DFT results

At the r²SCAN level, BaThAt6 [R-3] shows a net moment of 0.00 μB/atom.

At the r2SCAN+U level, barium vanadium oxide (BaVO2) [P4/mmm, no. 123] shows an energy of formation of -2.44 eV/atom.

According to r2SCAN+rVV10, TaSCl [R3m, no. 160] has a density of 7.17 g/cm³, an energy above competing phases of 43 meV/atom and a cohesive energy of 5.62 eV/atom.

At the r2SCAN+U+rVV10 level, calcium vanadium oxide (CaVO3) [P4mm, no. 99] shows a volume of 11.2 Å³/atom.